the reaction Al(CH3)3* + TiCl4* → Al(CH3)3Cl* + TiCl3* on Al-terminated γ-TiAl(110) was studied in harmonic transition-state theory on RPBE//rev-vdW-DF2 (remark: may include the slab's own magnetism; only an estimate, as no saddle converged; further bonds break past the saddle), where its log10 of the backward rate constant in site⁻¹ s⁻¹ at 300 °C and unit coverages equals -2.6. Within ωB97M-V//r2SCAN+rVV10, Mo(CO)6 adsorbed on a full inhibitor layer of methanesulfonic acid (bound by MeSO3H + NH2* → CH3SO3* + NH3; 3.4 per nm²), less one molecule per cell, on amorphous Si3N4 with 4.3 NH2 and 4.3 NH per nm² (1.16 nm² cell) (remark: not checked against measurements; one patch of a glass that a learned potential made; the slab has a lower form) is found to have an adsorption energy for molecular (undissociated) adsorption, negative if favorable of -0.76 eV. gaseous SiH3(SMe) (name: (methanethiolato)silane) was studied in binary-encounter-Bethe (BEB) theory on Hartree-Fock orbitals with an ωB97M-V threshold (remark: not checked against measurements), where its Maxwellian EII rate coefficient at kT_e = 2 eV equals 3.5e-16 m³/s, its Maxwellian EII rate coefficient at kT_e = 3 eV equals 2.7e-15 m³/s, its Maxwellian EII rate coefficient at kT_e = 5 eV equals 1.7e-14 m³/s and its Maxwellian EII rate coefficient at kT_e = 10 eV equals 8.2e-14 m³/s. Within r2SCAN+rVV10, rock salt GaN with Mg on 12.5% of the cation sites and Si on 12.5% of the cation sites (stress-free, one quasi-random Ga36Mg6Si6N48 cell) is found to have an effective coordination number of nitrogen of 5.6 and a mean bond length at N sites of 2.072 angstrom. an adlayer of iPr-amd on Co(0001) (1.33 nm² cell, iPr-amd: N,N'-diisopropylacetamidinate) was studied in optB88-vdW//rev-vdW-DF2 (remark: not checked against measurements; at best metastable in rev-vdW-DF2; a forced packing, past saturation; the program warned about an electronic state), where its ΔE_f per adsorbate at θ = 3.0 nm⁻² (ref. CH₄(g), NH₃(g), H₂(g)) equals 7.37 eV. Within PW6B95-D3(BJ)//ωB97X-D3(BJ), the gas-phase reaction Ru(chd)(CO)2 + SiH3NHSiH3 → RuH(N(SiH3)2)(chd)(CO)2 (second reactant: a molecular model of an imide bridge; surface modeled: silicon nitride; chd: 1,3-cyclohexadiene) (remark: not checked against measurements; part of the path wasn't followed, so the barrier may be higher) is found to have a singlet TS enthalpy relative to isolated reactants (T = 298 K) of 63.1 kJ mol⁻¹. A Cl atom (bonded to Hf) of intact adsorbed HfCl4 on adsorbate-free Ir(111) (0.98 nm⁻² coverage) was studied in r2SCAN on r2SCAN+rVV10 geometries, where its ground-state Bader charge of Cl equals -0.61 e. A surface Si atom (bonded to O, Si and Ge, and to C of the adsorbate; 1.4 Å below the adsorbate-free surface's top heavy atom) beside reacted InMe3 (split into C2H6In (on Ge and O) and CH3 (on Si)) on Si0.5Ge0.5(100), with OH on each dimer's Si and H on its Ge, on alternate sides of the row (coverage 0.82 per nm²) was studied in PBEsol ΔSCF on r2SCAN+rVV10 geometries (remark: its lab check passed, but had no case like this; one random arrangement of the alloy; other products may be lower), where its Si 2p3/2 BE (vs. E_vac of the adsorbate-free surface, one-point calibration to experiment) equals 104.61 eV and its ΔE_B(Si 2p3/2) relative to the substrate line equals 0.84 eV. Within HISS, a vacant O site with 2 additional F near the a-SiO₂/a-InGaZnO₄ interface (model #2) (1.3 Å into the a-InGaZnO₄ from interface 2) (remark: one site in one model; a lower structure may be missing; not checked against measurements) is found to have a −ΔE for the capture of 2 free F atoms, E_F at the VBM of a-InGaZnO₄ of 3.29 eV and an E_bind(2 F) referenced to free atoms, positive for binding, at E_F = midgap of a-InGaZnO₄ of 6.84 eV. The band of the O-H stretch of OH bonded to Si (3 modes per cell) at the reacting site before the step O-H* + MoOCl4 → O-MoOCl3* + HCl on α-cristobalite SiO₂(101) with a single-silanol density of 4.9 nm⁻² (in-plane cell area of 1.6 nm²) was studied in DFT-PBEsol (remark: not checked against measurements; rough, from few k-points), where its infrared band strength per cell, summed over the two in-plane axes equals 1200 km/mol. interstitial H near the interface of SiO₂ on the polar faces of 4H-SiC (2.0 Å into the amorphous SiO2 from interface 2, the C face, (000-1), of 4H-SiC against SiO2, bonded to 1 O at charge +1, bonded to 1 C at charge -1, Fermi level at the VBM of 4H-SiC, against H2 molecules) was studied in DFT-r2SCAN (remark: one site in one model; not checked against measurements), where its defect formation energy E_f for q = +1 equals -0.36 eV. Within DFT-HSE06, diffusion of the Ge_Si-Vac_Si complex in 4H-carborundum (P6₃mc) (path: the lowest for long-range travel within one plane, charge -2) (remark: a rival form or path lies close; the pair may not be bound; the supercell may bias an open shell's anisotropy; not checked against measurements) is found to have a lowest principal value of the migration dipole tensor, P_saddle − ⟨P_ground⟩ with the ground state averaged over its orientations (positive when it dilates the lattice) of -15.7 eV, an intermediate principal value of the saddle-point elastic dipole tensor relative to the orientation-averaged ground state (positive = expansive) of -2.3 eV and a highest principal value of the activation elastic dipole tensor (saddle point minus orientation-averaged ground state, positive for expansion) of 13.3 eV. An ordered monolayer of the thiol C11H24S (R-SH → RS* + ½ H2, R = undecyl) on bare Ag(111) substrate was studied in BEEF-vdW on rev-vdW-DF2 geometries (remark: this kind of calculation missed its lab check; without the metal adatoms that real thiolates bind), where its most stable coverage by energy per molecule (among 3.97, 4.63 and 5.56) equals 4.63 molecules/nm². Within LAK on r2SCAN geometries, a Ga atom (bonded to 4 O; 3.46 Å from the defect) at an O vacancy (charge 0; the missing O was bonded to 1 In and 3 Zn; nearest metals Zn at 1.7 Å, Zn at 1.9 Å, In at 2.0 Å, Zn at 2.5 Å and Ga at 3.5 Å) in glassy InGaZnO₄ (remark: such values missed their lab check; a learned potential made the glass; it may ionize in a larger cell) is found to have a gallium-71 quadrupolar coupling C_Q of 19.7 MHz. Within LAK on r2SCAN geometries, a Ga atom (bonded to 5 O; 3.74 Å from the defect) at interstitial H (charge -1; as a hydroxyl; nearest metals Ga at 2.6 Å, Ga at 2.6 Å, Ga at 2.7 Å, Ga at 2.8 Å and Ga at 2.8 Å) in indium gallium oxide (amorphous, 1 In per 5 Ga) (remark: such values missed their lab check; a learned potential made the glass; metals trap two of the electrons, and in HSE06 such forms are almost never as stable as charge +1; includes a lasting rearrangement of the glass) is found to have a gallium-71 quadrupolar coupling C_Q of -25.7 MHz. Mo on Ga's site in wurtzite GaN (P63mc) (charge +3) was studied in DFT-r2SCAN (remark: such values missed their lab check), where its nitrogen 1s initial-state chemical shift in binding energy, referenced to the perfect lattice and averaged over the 3 atoms in the lower-valued of 2 distinct sets lying 1.9 Å from the centre of the defect equals 2.28 eV, its initial-state chemical shift of the nitrogen 1s binding energy, referenced to the perfect lattice, for the atom with the higher value of 2 distinct kinds lying 1.9 Å from the centre of the defect equals 2.38 eV and its N 1s XPS binding energy shift from the pristine host (initial-state approximation, one atom 3.2 Å away from the defect center) equals 1.26 eV. The Cu_Ti defect in dititanium nitride (P4₂/mnm) (chemical potentials bounded by the elemental phases or spontaneous vacancy formation, competing compounds not considered) was studied in optB86b-vdW on r2SCAN geometries (remark: not checked against measurements), where its dissolution energy of Cu from bulk Cu (Ti-rich) equals 3.22 eV and its dissolution energy of Cu from bulk Cu (N-rich) equals 1.04 eV. Within ωB97M-V//ωB97X-D3(BJ), the gas-phase dissociative ionization e⁻ + Rh(CO)3(NO) → Rh(CO)3⁺ + NO + 2 e⁻ (remark: not checked against measurements; far from the other functionals) is found to have a minimum energy thermochemically required for the reaction at 0 K of 8.40 eV. Within ωB97M-V//PBE0-D3(BJ), the gas-phase reaction cyclo[CH(CH3)CH2CH2CH2CH2CH2] → cyclo[C(CH3)CH2CH2CH2CH2CH] + H2 (remark: not checked against measurements) is found to have a molar reaction enthalpy at 298 K of 117.0 kJ mol⁻¹. the gas-phase reaction GaMe2(OiPr) + H2O → GaMe(OH)(OiPr) + CH4 was studied in PBE0-D3(BJ) (remark: not checked against measurements), where its enthalpy change of the reaction at 298 K equals -66.6 kJ mol⁻¹ and its molar reaction entropy Δ_rS_m at 298 K and 1 bar equals -18 J/(mol K). Within rev-vdW-DF2//r2SCAN+rVV10, the removal of one surface atom as Cu(g) on Cl-covered Cu(111) at a coverage of 13.7 Cl atoms/nm², starting from the clean surface (surface area of 0.66 nm² per cell) (remark: not checked against measurements; a rebuilt layer, which a real surface needn't reach; an upper bound) is found to have a ΔE_rem (minimum over sites found, any ligands supplied by the surface) of 4.54 eV. Within DFT-HSE06, polar orthorhombic (Pca21) Hf0.5Zr0.5O2 with Gd on 6.25% of the cation sites, Sc on 6.25% of the cation sites and compensating vacancies on 3.12% of the O sites (stress-free, one quasi-random Hf14Zr14Gd2Sc2O62 cell) (remark: not checked against measurements; the polar phase is strongly distorted) is found to have a mean electronic dielectric constant of 4.45. Within scalar-relativistic r2SCAN, the Rb–I pair (neutral atoms, isolated) (unrestricted formalism, lowest electronic state obtained) is found to have a S² expectation value at an internuclear distance of 2.2 Å of 0.00, a S² expectation value at an internuclear distance of 2.4 Å of 0.00 and a S² expectation value at an internuclear distance of 2.6 Å of 0.00. An O atom (bonded to 3 In, 1 Ga and 1 Zn; to 2 In and 1 Ga without the defect; 3.64 Å from the defect) at interstitial H (charge -1; as H on metal; nearest metals Ga at 1.7 Å, In at 1.9 Å, Zn at 2.2 Å, Ga at 3.0 Å and In at 3.4 Å) in amorphous indium gallium zinc oxide with an atomic ratio of In:Ga:Zn = 3:1:2 was studied in HSE06 on r2SCAN geometries (remark: such values missed their lab check; a learned potential made the glass; the structure isn't a minimum in HSE06; usually not the lowest form at this charge; the sign means little, as η is near 1), where its ¹⁷O quadrupole coupling C_Q (eQV_zz/h) equals 1.93 MHz.